Relaxed structures from a DFT study of these cases:
- a 2-atom Zn cluster on Si(111), with one CH3 on each top Si atom
- a single Zn adatom on Si(111), with one CH3 on each top Si atom
- a 3-atom Zn cluster on Si(111), with one CH3 on each top Si atom
- a 4-atom Zn cluster on Si(111), with one CH3 on each top Si atom
- a 5-atom Zn cluster on Si(111), with one CH3 on each top Si atom
- a 6-atom Zn cluster on Si(111), with one CH3 on each top Si atom

They can include metastable forms and reference structures, such as a clean host or a free molecule. Learned potentials proposed many of the starting structures, and made any amorphous part.

A slab (C9H36Si54Zn), relaxed in r2SCAN+rVV10 with the first 27 atoms held:
100
Lattice="11.531 0 0 -5.7655 9.9861 0 0 0 29.4" pbc="T T F"
H 1.919 1.111 2
H 5.762 1.111 2
H 9.606 1.111 2
H -0.003 4.44 2
H 3.841 4.44 2
H 7.684 4.44 2
H -1.925 7.769 2
H 1.919 7.769 2
H 5.762 7.769 2
Si 1.919 1.111 3.496
Si 5.762 1.111 3.496
Si 9.606 1.111 3.496
Si -0.003 4.44 3.496
Si 3.841 4.44 3.496
Si 7.684 4.44 3.496
Si -1.925 7.769 3.496
Si 1.919 7.769 3.496
Si 5.762 7.769 3.496
Si 3.841 0.002 4.28
Si 7.684 0.002 4.28
Si 11.528 0.002 4.28
Si 1.919 3.33 4.28
Si 5.762 3.33 4.28
Si 9.606 3.33 4.28
Si -0.003 6.659 4.28
Si 3.841 6.659 4.28
Si 7.684 6.659 4.28
Si 3.84 0.002 6.628
Si 7.684 0.002 6.628
Si 11.528 0.002 6.628
Si 1.919 3.331 6.628
Si 5.762 3.33 6.628
Si 9.606 3.33 6.628
Si -0.003 6.659 6.628
Si 3.84 6.659 6.628
Si 7.684 6.659 6.628
Si -0.003 2.221 7.41
Si 3.84 2.221 7.411
Si 7.684 2.221 7.41
Si -1.925 5.55 7.41
Si 1.919 5.549 7.412
Si 5.762 5.55 7.41
Si -3.847 8.878 7.411
Si -0.003 8.878 7.41
Si 3.84 8.878 7.41
Si -0.002 2.222 9.76
Si 3.84 2.221 9.76
Si 7.684 2.221 9.76
Si 1.919 5.55 9.762
Si -1.924 5.55 9.76
Si 5.761 5.55 9.759
Si -3.847 8.878 9.761
Si -0.003 8.877 9.76
Si 3.841 8.878 9.759
Si 1.919 1.111 10.549
Si 5.762 1.111 10.546
Si 9.607 1.111 10.545
Si -0.003 4.44 10.549
Si 3.841 4.44 10.55
Si 7.684 4.441 10.545
Si -1.925 7.769 10.549
Si 1.919 7.769 10.549
Si 5.763 7.769 10.548
C 1.918 1.112 12.455
C 5.759 1.11 12.452
C 9.607 1.109 12.451
C -0.006 4.438 12.456
C 3.841 4.44 12.456
C 7.682 4.443 12.451
C -1.926 7.767 12.455
C 1.917 7.769 12.456
C 5.76 7.769 12.455
H 2.522 0.291 12.846
H 6.37 0.295 12.845
H 10.215 0.293 12.844
H 0.905 0.999 12.846
H 4.748 0.99 12.843
H 8.593 0.988 12.839
H 2.327 2.045 12.846
H 6.16 2.047 12.843
H 10.006 2.046 12.845
H 0.596 3.616 12.847
H 4.442 3.617 12.848
H 8.293 3.627 12.842
H -1.019 4.327 12.846
H 2.827 4.33 12.846
H 6.67 4.321 12.842
H 0.404 5.37 12.848
H 4.252 5.372 12.847
H 8.083 5.379 12.844
H -1.322 6.946 12.846
H 2.521 6.949 12.847
H 6.363 6.948 12.847
H -2.939 7.654 12.845
H 0.904 7.656 12.845
H 4.747 7.657 12.844
H -1.518 8.7 12.847
H 2.325 8.703 12.848
H 6.169 8.703 12.846
Zn 7.737 2.247 15.638

A slab (C9H36Si54Zn), relaxed in r2SCAN+rVV10 with the first 27 atoms held:
100
Lattice="11.531 0 0 -5.7655 9.9861 0 0 0 29.4" pbc="T T F"
H 1.919 1.111 2
H 5.762 1.111 2
H 9.606 1.111 2
H -0.003 4.44 2
H 3.841 4.44 2
H 7.684 4.44 2
H -1.925 7.769 2
H 1.919 7.769 2
H 5.762 7.769 2
Si 1.919 1.111 3.496
Si 5.762 1.111 3.496
Si 9.606 1.111 3.496
Si -0.003 4.44 3.496
Si 3.841 4.44 3.496
Si 7.684 4.44 3.496
Si -1.925 7.769 3.496
Si 1.919 7.769 3.496
Si 5.762 7.769 3.496
Si 3.841 0.002 4.28
Si 7.684 0.002 4.28
Si 11.528 0.002 4.28
Si 1.919 3.33 4.28
Si 5.762 3.33 4.28
Si 9.606 3.33 4.28
Si -0.003 6.659 4.28
Si 3.841 6.659 4.28
Si 7.684 6.659 4.28
Si 3.84 0.002 6.628
Si 7.683 0.002 6.628
Si 11.528 0.002 6.628
Si 1.919 3.33 6.628
Si 5.762 3.33 6.628
Si 9.606 3.33 6.629
Si -0.004 6.659 6.628
Si 3.84 6.659 6.628
Si 7.684 6.659 6.628
Si -0.004 2.221 7.412
Si 3.84 2.221 7.413
Si 7.683 2.221 7.412
Si -1.926 5.55 7.412
Si 1.918 5.55 7.412
Si 5.761 5.549 7.412
Si -3.847 8.879 7.411
Si -0.004 8.879 7.412
Si 3.84 8.879 7.41
Si -0.004 2.222 9.761
Si 3.839 2.222 9.764
Si 7.682 2.222 9.761
Si 1.918 5.55 9.761
Si 5.761 5.55 9.761
Si -1.926 5.551 9.761
Si -3.847 8.88 9.761
Si -0.005 8.88 9.761
Si 3.839 8.879 9.759
Si 9.604 1.113 10.547
Si 1.917 7.769 10.547
Si 5.762 7.769 10.546
Si 1.917 1.112 10.552
Si 5.761 1.112 10.552
Si -0.005 4.441 10.55
Si 3.839 4.441 10.552
Si 7.683 4.441 10.55
Si -1.926 7.769 10.55
C 1.916 1.109 12.458
C 5.763 1.111 12.457
C 9.607 1.109 12.453
C -0.006 4.441 12.456
C 3.836 4.442 12.458
C 7.681 4.44 12.456
C -1.928 7.768 12.457
C 1.917 7.772 12.453
C 5.757 7.768 12.452
H 2.533 0.297 12.847
H 6.386 0.304 12.848
H 10.223 0.294 12.838
H 0.905 0.979 12.849
H 4.754 0.976 12.849
H 8.597 0.98 12.847
H 10.005 2.045 12.849
H 6.152 2.053 12.848
H 0.612 3.631 12.847
H 4.448 3.628 12.85
H 8.298 3.629 12.848
H -1.016 4.309 12.846
H 2.824 4.318 12.846
H 6.67 4.311 12.846
H 0.386 5.381 12.848
H 8.075 5.38 12.848
H -1.318 6.952 12.848
H 2.531 6.96 12.847
H 6.373 6.959 12.848
H -2.941 7.647 12.846
H 4.743 7.636 12.837
H 0.907 7.651 12.848
H -1.528 8.705 12.849
H 2.318 8.711 12.84
H 6.143 8.709 12.847
H 2.31 2.048 12.85
H 4.233 5.379 12.85
Zn 3.852 8.876 15.642

A slab (C9H36Si54Zn), relaxed in PBEsol with the first 27 atoms held:
100
Lattice="11.531 0 0 -5.7655 9.9861 0 0 0 29.4" pbc="T T F"
H 1.919 1.111 2
H 5.762 1.111 2
H 9.606 1.111 2
H -0.003 4.44 2
H 3.841 4.44 2
H 7.684 4.44 2
H -1.925 7.769 2
H 1.919 7.769 2
H 5.762 7.769 2
Si 1.919 1.111 3.496
Si 5.762 1.111 3.496
Si 9.606 1.111 3.496
Si -0.003 4.44 3.496
Si 3.841 4.44 3.496
Si 7.684 4.44 3.496
Si -1.925 7.769 3.496
Si 1.919 7.769 3.496
Si 5.762 7.769 3.496
Si 3.841 0.002 4.28
Si 7.684 0.002 4.28
Si 11.528 0.002 4.28
Si 1.919 3.33 4.28
Si 5.762 3.33 4.28
Si 9.606 3.33 4.28
Si -0.003 6.659 4.28
Si 3.841 6.659 4.28
Si 7.684 6.659 4.28
Si 3.84 0.002 6.625
Si 7.684 0.002 6.625
Si 11.528 0.002 6.625
Si 1.919 3.331 6.625
Si 5.762 3.33 6.625
Si 9.606 3.33 6.625
Si -0.003 6.659 6.625
Si 3.84 6.659 6.625
Si 7.684 6.659 6.625
Si -0.003 2.221 7.404
Si 3.84 2.221 7.404
Si 7.684 2.221 7.404
Si -1.925 5.55 7.404
Si 1.919 5.549 7.405
Si 5.762 5.55 7.404
Si -3.847 8.878 7.405
Si -0.003 8.878 7.404
Si 3.84 8.878 7.404
Si -0.002 2.222 9.751
Si 3.84 2.221 9.752
Si 7.684 2.221 9.752
Si 1.919 5.55 9.753
Si -1.924 5.55 9.751
Si 5.761 5.55 9.751
Si -3.847 8.878 9.752
Si -0.003 8.877 9.752
Si 3.841 8.878 9.751
Si 1.919 1.111 10.538
Si 5.762 1.111 10.536
Si 9.607 1.111 10.535
Si -0.003 4.44 10.539
Si 3.841 4.44 10.539
Si 7.684 4.441 10.535
Si -1.925 7.769 10.538
Si 1.919 7.769 10.539
Si 5.763 7.769 10.538
C 1.918 1.112 12.445
C 5.759 1.11 12.442
C 9.607 1.109 12.44
C -0.006 4.438 12.445
C 3.841 4.44 12.445
C 7.682 4.443 12.44
C -1.926 7.767 12.444
C 1.917 7.769 12.445
C 5.76 7.769 12.444
H 2.56 0.307 12.837
H 6.408 0.312 12.836
H 10.253 0.309 12.835
H 4.743 0.949 12.834
H 8.589 0.947 12.83
H 0.901 0.958 12.837
H 2.294 2.07 12.837
H 6.127 2.072 12.834
H 9.973 2.07 12.836
H 0.634 3.632 12.838
H 4.479 3.634 12.839
H 8.33 3.643 12.833
H -1.024 4.286 12.837
H 2.823 4.289 12.837
H 6.666 4.28 12.833
H 0.371 5.395 12.839
H 4.219 5.397 12.838
H 8.05 5.403 12.835
H -1.284 6.963 12.837
H 2.559 6.965 12.838
H 6.401 6.965 12.838
H -2.944 7.613 12.836
H 0.899 7.615 12.836
H 4.742 7.617 12.835
H -1.551 8.725 12.838
H 2.292 8.727 12.839
H 6.136 8.727 12.837
Zn 7.737 2.247 15.629

A slab (C9H36Si54Zn), relaxed in rev-vdW-DF2 with the first 27 atoms held:
100
Lattice="11.531 0 0 -5.7655 9.9861 0 0 0 29.4" pbc="T T F"
H 1.919 1.111 2
H 5.762 1.111 2
H 9.606 1.111 2
H -0.003 4.44 2
H 3.841 4.44 2
H 7.684 4.44 2
H -1.925 7.769 2
H 1.919 7.769 2
H 5.762 7.769 2
Si 1.919 1.111 3.496
Si 5.762 1.111 3.496
Si 9.606 1.111 3.496
Si -0.003 4.44 3.496
Si 3.841 4.44 3.496
Si 7.684 4.44 3.496
Si -1.925 7.769 3.496
Si 1.919 7.769 3.496
Si 5.762 7.769 3.496
Si 3.841 0.002 4.28
Si 7.684 0.002 4.28
Si 11.528 0.002 4.28
Si 1.919 3.33 4.28
Si 5.762 3.33 4.28
Si 9.606 3.33 4.28
Si -0.003 6.659 4.28
Si 3.841 6.659 4.28
Si 7.684 6.659 4.28
Si 3.84 0.002 6.636
Si 7.684 0.002 6.636
Si 11.528 0.002 6.636
Si 1.919 3.331 6.636
Si 5.762 3.33 6.636
Si 9.606 3.33 6.636
Si -0.003 6.659 6.636
Si 3.84 6.659 6.636
Si 7.684 6.659 6.636
Si -0.003 2.221 7.427
Si 3.84 2.221 7.427
Si 7.684 2.221 7.427
Si -1.925 5.55 7.426
Si 1.919 5.549 7.428
Si 5.762 5.55 7.426
Si -3.847 8.878 7.427
Si -0.003 8.878 7.427
Si 3.84 8.878 7.426
Si -0.002 2.222 9.784
Si 3.84 2.221 9.784
Si 7.684 2.221 9.784
Si 1.919 5.55 9.786
Si -1.924 5.55 9.784
Si 5.761 5.55 9.784
Si -3.847 8.878 9.785
Si -0.003 8.877 9.784
Si 3.841 8.878 9.784
Si 1.919 1.111 10.578
Si 5.762 1.111 10.575
Si 9.607 1.111 10.574
Si -0.003 4.44 10.579
Si 3.841 4.44 10.579
Si 7.684 4.441 10.574
Si -1.925 7.769 10.578
Si 1.919 7.769 10.579
Si 5.763 7.769 10.578
C 1.918 1.112 12.494
C 5.759 1.11 12.491
C 9.607 1.109 12.49
C -0.006 4.438 12.495
C 3.841 4.44 12.495
C 7.682 4.443 12.49
C -1.926 7.767 12.494
C 1.917 7.769 12.495
C 5.76 7.769 12.494
H 2.548 0.302 12.888
H 6.396 0.306 12.888
H 10.241 0.303 12.886
H 0.902 0.972 12.888
H 4.744 0.962 12.885
H 8.589 0.961 12.881
H 2.305 2.062 12.888
H 6.139 2.064 12.885
H 9.984 2.063 12.887
H 0.622 3.627 12.889
H 4.467 3.628 12.89
H 8.318 3.637 12.884
H -1.023 4.299 12.888
H 2.823 4.303 12.888
H 6.666 4.293 12.884
H 0.382 5.388 12.89
H 4.23 5.389 12.889
H 8.061 5.396 12.886
H -1.296 6.957 12.888
H 2.547 6.959 12.889
H 6.389 6.959 12.889
H -2.943 7.626 12.887
H 0.9 7.628 12.887
H 4.743 7.63 12.886
H -1.54 8.717 12.889
H 2.303 8.72 12.89
H 6.147 8.72 12.888
Zn 7.737 2.247 15.679

A slab (C9H36Si54Zn2), relaxed in r2SCAN+rVV10 with the first 27 atoms held:
101
Lattice="11.531 0 0 -5.7655 9.9861 0 0 0 29.4" pbc="T T F"
H 1.919 1.111 2
H 5.762 1.111 2
H 9.606 1.111 2
H -0.003 4.44 2
H 3.841 4.44 2
H 7.684 4.44 2
H -1.925 7.769 2
H 1.919 7.769 2
H 5.762 7.769 2
Si 1.919 1.111 3.496
Si 5.762 1.111 3.496
Si 9.606 1.111 3.496
Si -0.003 4.44 3.496
Si 3.841 4.44 3.496
Si 7.684 4.44 3.496
Si -1.925 7.769 3.496
Si 1.919 7.769 3.496
Si 5.762 7.769 3.496
Si 3.841 0.002 4.28
Si 7.684 0.002 4.28
Si 11.528 0.002 4.28
Si 1.919 3.33 4.28
Si 5.762 3.33 4.28
Si 9.606 3.33 4.28
Si -0.003 6.659 4.28
Si 3.841 6.659 4.28
Si 7.684 6.659 4.28
Si 3.84 0.002 6.628
Si 7.683 0.003 6.629
Si 11.527 0.003 6.628
Si 1.918 3.332 6.628
Si 5.762 3.332 6.628
Si 9.604 3.332 6.628
Si -0.004 6.66 6.629
Si 3.84 6.66 6.629
Si 7.684 6.659 6.628
Si -0.005 2.222 7.409
Si 3.841 2.222 7.41
Si 7.683 2.222 7.413
Si -1.926 5.55 7.413
Si 1.918 5.55 7.413
Si 5.762 5.55 7.413
Si -3.847 8.878 7.409
Si -0.004 8.879 7.413
Si 3.839 8.879 7.411
Si -0.006 2.223 9.757
Si 3.843 2.223 9.758
Si 7.682 2.223 9.762
Si -1.926 5.55 9.762
Si 1.918 5.55 9.762
Si 5.762 5.55 9.763
Si -3.848 8.877 9.757
Si -0.005 8.878 9.762
Si 3.838 8.878 9.76
Si 1.919 1.113 10.534
Si 9.604 1.111 10.546
Si 1.917 7.769 10.55
Si 5.76 7.77 10.547
Si 5.761 1.111 10.551
Si -0.004 4.44 10.55
Si 3.84 4.441 10.551
Si 7.684 4.441 10.554
Si -1.927 7.769 10.55
C 1.913 1.117 12.44
C 5.756 1.114 12.457
C 9.608 1.116 12.453
C -0.003 4.438 12.457
C 3.842 4.441 12.458
C 7.684 4.443 12.46
C -1.935 7.773 12.457
C 1.916 7.772 12.455
C 5.763 7.779 12.454
H 1.266 0.325 12.824
H 5.149 0.295 12.849
H 2.915 0.954 12.843
H 10.625 1.006 12.838
H 5.349 2.049 12.845
H 1.544 2.069 12.826
H 9.205 2.052 12.844
H -0.603 3.615 12.85
H 1.01 4.33 12.849
H 4.855 4.33 12.848
H 3.433 5.374 12.848
H 7.268 5.374 12.85
H -2.541 6.955 12.85
H 1.276 6.98 12.848
H 2.923 7.616 12.848
H 6.777 7.669 12.844
H -2.349 8.707 12.842
H 1.548 8.723 12.843
H 5.357 8.717 12.839
H 9.008 0.297 12.853
H 6.767 0.999 12.852
H 3.239 3.62 12.852
H 7.088 3.618 12.853
H 8.698 4.341 12.852
H -0.415 5.369 12.85
H 5.159 6.963 12.856
H -0.926 7.666 12.857
Zn 0.139 1.753 15.589
Zn -4.176 9.2 15.586

A slab (C9H36Si54Zn2), relaxed in r2SCAN+rVV10 with the first 27 atoms held:
101
Lattice="11.531 0 0 -5.7655 9.9861 0 0 0 29.4" pbc="T T F"
H 1.919 1.111 2
H 5.762 1.111 2
H 9.606 1.111 2
H -0.003 4.44 2
H 3.841 4.44 2
H 7.684 4.44 2
H -1.925 7.769 2
H 1.919 7.769 2
H 5.762 7.769 2
Si 1.919 1.111 3.496
Si 5.762 1.111 3.496
Si 9.606 1.111 3.496
Si -0.003 4.44 3.496
Si 3.841 4.44 3.496
Si 7.684 4.44 3.496
Si -1.925 7.769 3.496
Si 1.919 7.769 3.496
Si 5.762 7.769 3.496
Si 3.841 0.002 4.28
Si 7.684 0.002 4.28
Si 11.528 0.002 4.28
Si 1.919 3.33 4.28
Si 5.762 3.33 4.28
Si 9.606 3.33 4.28
Si -0.003 6.659 4.28
Si 3.841 6.659 4.28
Si 7.684 6.659 4.28
Si 3.841 0.001 6.627
Si 7.685 0.001 6.627
Si 11.528 0.001 6.628
Si 1.918 3.33 6.627
Si 5.763 3.33 6.627
Si 9.607 3.33 6.627
Si -0.003 6.658 6.627
Si 3.841 6.659 6.628
Si 7.684 6.658 6.628
Si -0.002 2.22 7.409
Si 3.841 2.22 7.406
Si 7.686 2.22 7.406
Si -1.924 5.548 7.409
Si 1.919 5.549 7.409
Si 5.763 5.549 7.409
Si -3.847 8.877 7.407
Si -0.002 8.877 7.406
Si 3.841 8.877 7.409
Si -0.002 2.221 9.759
Si 3.84 2.221 9.755
Si 7.688 2.222 9.755
Si -1.924 5.547 9.758
Si 1.919 5.549 9.759
Si 5.763 5.549 9.758
Si -3.847 8.877 9.756
Si -0.002 8.876 9.754
Si 3.841 8.877 9.759
Si 1.921 1.109 10.542
Si 5.765 1.111 10.53
Si 9.608 1.11 10.545
Si -0.001 4.439 10.547
Si 3.842 4.439 10.544
Si 7.685 4.439 10.545
Si -1.925 7.767 10.54
Si 1.92 7.768 10.545
Si 5.763 7.767 10.545
C 1.925 1.11 12.449
C 5.765 1.108 12.437
C -1.925 7.773 12.447
C 9.607 1.111 12.452
C -0.001 4.441 12.454
C 3.842 4.435 12.451
C 7.685 4.436 12.452
C 1.915 7.771 12.452
C 5.764 7.767 12.451
H 2.533 0.291 12.84
H 6.376 0.292 12.827
H 10.21 0.289 12.843
H 0.914 0.996 12.846
H 4.75 0.98 12.821
H 8.594 0.999 12.842
H 2.333 2.045 12.838
H 6.157 2.046 12.837
H 10.017 2.044 12.843
H 0.602 3.62 12.847
H 4.451 3.616 12.84
H 8.288 3.615 12.842
H -1.015 4.329 12.844
H 2.83 4.312 12.843
H 6.671 4.324 12.842
H 0.408 5.374 12.845
H 4.244 5.369 12.847
H 8.094 5.369 12.844
H 6.37 6.947 12.842
H -1.314 6.961 12.845
H 2.52 6.954 12.848
H -2.936 7.659 12.842
H 0.901 7.657 12.841
H 4.752 7.652 12.841
H -1.519 8.712 12.831
H 2.319 8.707 12.844
H 6.171 8.701 12.842
Zn 3.933 1.83 15.562
Zn -0.386 9.261 15.572

A slab (C9H36Si54Zn2), relaxed in r2SCAN+rVV10 with the first 27 atoms held:
101
Lattice="11.531 0 0 -5.7655 9.9861 0 0 0 29.4" pbc="T T F"
H 1.919 1.111 2
H 5.762 1.111 2
H 9.606 1.111 2
H -0.003 4.44 2
H 3.841 4.44 2
H 7.684 4.44 2
H -1.925 7.769 2
H 1.919 7.769 2
H 5.762 7.769 2
Si 1.919 1.111 3.496
Si 5.762 1.111 3.496
Si 9.606 1.111 3.496
Si -0.003 4.44 3.496
Si 3.841 4.44 3.496
Si 7.684 4.44 3.496
Si -1.925 7.769 3.496
Si 1.919 7.769 3.496
Si 5.762 7.769 3.496
Si 3.841 0.002 4.28
Si 7.684 0.002 4.28
Si 11.528 0.002 4.28
Si 1.919 3.33 4.28
Si 5.762 3.33 4.28
Si 9.606 3.33 4.28
Si -0.003 6.659 4.28
Si 3.841 6.659 4.28
Si 7.684 6.659 4.28
Si 3.841 0.001 6.628
Si 7.684 0.001 6.628
Si 11.528 0.001 6.628
Si 1.919 3.33 6.628
Si 5.763 3.33 6.628
Si 9.606 3.33 6.628
Si -0.003 6.658 6.628
Si 3.841 6.658 6.628
Si 7.685 6.658 6.628
Si -0.003 2.221 7.41
Si 3.842 2.221 7.41
Si 7.685 2.22 7.413
Si -1.924 5.549 7.413
Si 1.919 5.549 7.413
Si 5.763 5.549 7.413
Si -3.846 8.877 7.409
Si -0.003 8.878 7.412
Si 3.841 8.877 7.41
Si -0.004 2.221 9.758
Si 3.844 2.222 9.759
Si 7.684 2.221 9.762
Si -1.924 5.548 9.763
Si 1.918 5.548 9.762
Si 5.763 5.548 9.762
Si -3.846 8.876 9.757
Si -0.003 8.878 9.762
Si 3.84 8.876 9.759
Si 1.921 1.111 10.538
Si 9.606 1.109 10.547
Si 5.762 7.768 10.547
Si 5.763 1.11 10.552
Si -0.003 4.438 10.553
Si 3.841 4.439 10.552
Si 7.686 4.439 10.553
Si -1.925 7.768 10.55
Si 1.919 7.767 10.551
C 1.921 1.105 12.445
C 5.763 1.11 12.458
C 9.613 1.109 12.454
C 0 4.434 12.459
C 3.841 4.436 12.458
C 7.687 4.441 12.459
C -1.927 7.77 12.456
C 1.92 7.768 12.457
C 5.764 7.774 12.454
H 2.528 0.284 12.831
H 6.369 0.291 12.848
H 10.222 0.29 12.842
H 0.906 0.983 12.829
H 4.751 0.995 12.85
H 2.321 2.038 12.847
H 6.17 2.044 12.849
H 10.022 2.044 12.841
H 0.608 3.614 12.846
H 4.447 3.616 12.847
H 2.829 4.321 12.849
H 4.248 5.37 12.85
H 8.093 5.376 12.849
H 2.527 6.949 12.848
H 6.376 6.961 12.85
H -2.939 7.652 12.847
H 0.908 7.652 12.849
H -1.525 8.707 12.848
H 2.327 8.702 12.848
H 6.17 8.713 12.837
H 8.604 0.995 12.854
H 8.294 3.623 12.851
H -1.01 4.315 12.854
H 6.675 4.326 12.851
H 0.407 5.367 12.853
H -1.319 6.954 12.85
H 4.754 7.659 12.851
Zn 0.051 1.75 15.622
Zn -4.154 9.248 15.619

A slab (C9H36Si54Zn2), relaxed in r2SCAN+rVV10 with the first 27 atoms held:
101
Lattice="11.531 0 0 -5.7655 9.9861 0 0 0 29.4" pbc="T T F"
H 1.919 1.111 2
H 5.762 1.111 2
H 9.606 1.111 2
H -0.003 4.44 2
H 3.841 4.44 2
H 7.684 4.44 2
H -1.925 7.769 2
H 1.919 7.769 2
H 5.762 7.769 2
Si 1.919 1.111 3.496
Si 5.762 1.111 3.496
Si 9.606 1.111 3.496
Si -0.003 4.44 3.496
Si 3.841 4.44 3.496
Si 7.684 4.44 3.496
Si -1.925 7.769 3.496
Si 1.919 7.769 3.496
Si 5.762 7.769 3.496
Si 3.841 0.002 4.28
Si 7.684 0.002 4.28
Si 11.528 0.002 4.28
Si 1.919 3.33 4.28
Si 5.762 3.33 4.28
Si 9.606 3.33 4.28
Si -0.003 6.659 4.28
Si 3.841 6.659 4.28
Si 7.684 6.659 4.28
Si 3.841 0.002 6.628
Si 7.684 0 6.628
Si 11.528 0.002 6.628
Si 1.919 3.33 6.628
Si 5.763 3.33 6.628
Si 9.606 3.33 6.628
Si -0.003 6.659 6.628
Si 3.84 6.659 6.628
Si 7.684 6.659 6.628
Si -0.003 2.221 7.412
Si 3.841 2.221 7.412
Si 7.685 2.219 7.41
Si -1.925 5.55 7.411
Si 1.919 5.549 7.413
Si 5.762 5.55 7.411
Si -3.847 8.878 7.411
Si -0.003 8.878 7.413
Si 3.841 8.878 7.413
Si -0.004 2.222 9.762
Si 3.842 2.222 9.761
Si 7.685 2.217 9.759
Si 1.919 5.549 9.763
Si 5.762 5.549 9.76
Si -1.925 5.55 9.76
Si -3.847 8.88 9.76
Si -0.003 8.878 9.763
Si 3.841 8.878 9.763
Si 1.919 1.113 10.547
Si 7.684 4.437 10.543
Si 5.763 7.768 10.549
Si 5.763 1.111 10.551
Si 9.607 1.111 10.553
Si -0.004 4.441 10.553
Si 3.841 4.441 10.552
Si -1.926 7.769 10.551
Si 1.919 7.768 10.552
C 7.685 4.437 12.447
C 1.918 1.112 12.454
C 5.763 1.111 12.457
C 9.608 1.112 12.459
C -0.006 4.443 12.459
C 3.843 4.441 12.458
C -1.934 7.77 12.458
C 1.919 7.769 12.458
C 5.768 7.766 12.457
H 2.524 0.291 12.843
H 6.368 0.29 12.848
H 0.905 0.994 12.842
H 4.75 0.997 12.848
H 6.171 2.045 12.849
H 10.013 2.047 12.849
H 4.448 3.62 12.849
H 8.287 3.618 12.844
H -1.019 4.327 12.85
H 2.831 4.328 12.85
H 6.673 4.332 12.843
H 0.398 5.379 12.849
H 4.252 5.374 12.849
H 8.097 5.371 12.835
H 2.525 6.949 12.849
H 6.373 6.943 12.844
H -2.95 7.655 12.841
H 0.907 7.654 12.849
H 2.327 8.703 12.849
H 6.18 8.7 12.847
H 10.214 0.293 12.852
H 8.595 0.996 12.851
H 2.323 2.044 12.851
H 0.601 3.626 12.852
H -1.333 6.949 12.854
H 4.758 7.656 12.856
H -1.53 8.704 12.855
Zn 7.777 6.424 15.612
Zn -4.511 9.264 15.72

A slab (C9H36Si54Zn2), relaxed in r2SCAN+rVV10 with the first 27 atoms held:
101
Lattice="11.531 0 0 -5.7655 9.9861 0 0 0 29.4" pbc="T T F"
H 1.919 1.111 2
H 5.762 1.111 2
H 9.606 1.111 2
H -0.003 4.44 2
H 3.841 4.44 2
H 7.684 4.44 2
H -1.925 7.769 2
H 1.919 7.769 2
H 5.762 7.769 2
Si 1.919 1.111 3.496
Si 5.762 1.111 3.496
Si 9.606 1.111 3.496
Si -0.003 4.44 3.496
Si 3.841 4.44 3.496
Si 7.684 4.44 3.496
Si -1.925 7.769 3.496
Si 1.919 7.769 3.496
Si 5.762 7.769 3.496
Si 3.841 0.002 4.28
Si 7.684 0.002 4.28
Si 11.528 0.002 4.28
Si 1.919 3.33 4.28
Si 5.762 3.33 4.28
Si 9.606 3.33 4.28
Si -0.003 6.659 4.28
Si 3.841 6.659 4.28
Si 7.684 6.659 4.28
Si 3.84 0.002 6.629
Si 7.683 0.001 6.628
Si 11.528 0.001 6.628
Si 1.919 3.33 6.628
Si 5.762 3.33 6.628
Si 9.605 3.33 6.628
Si -0.003 6.659 6.628
Si 3.84 6.659 6.628
Si 7.683 6.659 6.628
Si -0.003 2.22 7.411
Si 3.84 2.22 7.413
Si 7.683 2.221 7.411
Si -1.925 5.55 7.411
Si 1.918 5.549 7.411
Si 5.761 5.55 7.411
Si -3.847 8.878 7.412
Si -0.004 8.878 7.412
Si 3.84 8.878 7.411
Si -0.004 2.22 9.76
Si 3.84 2.221 9.763
Si 7.683 2.221 9.76
Si -1.926 5.55 9.76
Si 1.919 5.55 9.76
Si 5.761 5.55 9.76
Si -3.847 8.879 9.762
Si -0.004 8.879 9.762
Si 3.84 8.877 9.76
Si 9.605 1.111 10.546
Si -0.003 4.44 10.545
Si 7.683 4.44 10.547
Si 1.917 1.112 10.552
Si 5.762 1.112 10.552
Si 3.84 4.44 10.55
Si -1.925 7.768 10.551
Si 1.918 7.769 10.55
Si 5.762 7.769 10.55
C 1.914 1.113 12.458
C 5.763 1.112 12.458
C 9.605 1.11 12.452
C -0.008 4.438 12.453
C 3.838 4.44 12.457
C 7.681 4.44 12.453
C -1.927 7.765 12.458
C 1.917 7.767 12.457
C 5.761 7.768 12.456
H 6.37 0.293 12.849
H 10.209 0.291 12.847
H 0.901 0.997 12.847
H 4.75 0.995 12.848
H 8.592 1 12.845
H 2.318 2.049 12.849
H 6.169 2.047 12.849
H 10.012 2.045 12.843
H 0.589 3.612 12.845
H 4.442 3.619 12.848
H 8.281 3.616 12.845
H -1.024 4.327 12.837
H 2.824 4.326 12.846
H 6.669 4.331 12.846
H 0.402 5.368 12.849
H 4.245 5.373 12.849
H 8.096 5.369 12.847
H -1.319 6.947 12.848
H 2.521 6.946 12.847
H 6.365 6.948 12.847
H -2.939 7.647 12.847
H 0.904 7.654 12.846
H 4.748 7.654 12.847
H 2.325 8.7 12.849
H 6.168 8.702 12.848
H 2.521 0.295 12.851
H -1.522 8.7 12.85
Zn -1.872 3.345 15.644
Zn -0.013 4.029 17.795
